At the r2SCAN level, the (131) surface of C54 TiGe2 [Fddd] shows an adsorption energy of the undissociated H2O molecule with the r²SCAN meta-GGA of -1.05 eV.

According to r2SCAN, an YCoSn(101) slab [#62] has an adsorption energy of the undissociated H2O molecule with the r²SCAN meta-GGA of -0.93 eV.

According to r2SCAN, a Li2PdSb(110) slab [#216] has an adsorption energy of the undissociated H2O molecule with the r²SCAN meta-GGA of -0.92 eV.

According to r2SCAN, a NiPdTe(210) slab [#62] has an adsorption energy of the undissociated H2O molecule with the r²SCAN meta-GGA of -0.32 eV.

At the r2SCAN level, a Ti8C3N2(01-12) slab [#166] shows an adsorption energy of the undissociated H2O molecule with the r²SCAN meta-GGA of -0.94 eV.

According to r2SCAN, a Zr3C2N(10-12) slab [#164] has an adsorption energy of the undissociated H2O molecule with the r²SCAN meta-GGA of -0.75 eV.

At the r2SCAN level, a Mn3Zn11(010) slab [#71] shows an adsorption energy of the undissociated H2O molecule with the r²SCAN meta-GGA of -0.37 eV.

At the r2SCAN level, an Ag4AuZn4(301) slab [#139] shows an adsorption energy of the undissociated H2O molecule with the r²SCAN meta-GGA of -0.29 eV.

At the r2SCAN level, a D019 Mn3Ga(10-10) slab [#194] shows an adsorption energy of the undissociated H2O molecule with the r²SCAN meta-GGA of -0.60 eV.

According to r2SCAN, a Nb2C(01-11) slab [#164] has an adsorption energy of the undissociated H2O molecule with the r²SCAN meta-GGA of -0.79 eV.

At the r2SCAN level, the (110) surface of Li15Sn4 [I-43d] shows an adsorption energy of the undissociated H2O molecule with the r²SCAN meta-GGA of -1.08 eV.

According to r2SCAN, a TaMnAl(121) slab [#74] has an adsorption energy of the undissociated H2O molecule with the r²SCAN meta-GGA of -1.08 eV.

According to r2SCAN, the (11-1) surface of Pd5B2 [C2/c] has an adsorption energy of the undissociated H2O molecule with the r²SCAN meta-GGA of -0.51 eV.

At the r2SCAN level, a MoB3(01-12) slab [#166] shows an adsorption energy of the undissociated H2O molecule with the r²SCAN meta-GGA of -0.89 eV.

According to r2SCAN, a HfTi5C4(101) slab [#12] has an adsorption energy of the undissociated H2O molecule with the r²SCAN meta-GGA of -1.24 eV.

According to r2SCAN, a Hf3Te4(20-1) slab [#12] has an adsorption energy of the undissociated H2O molecule with the r²SCAN meta-GGA of -0.71 eV.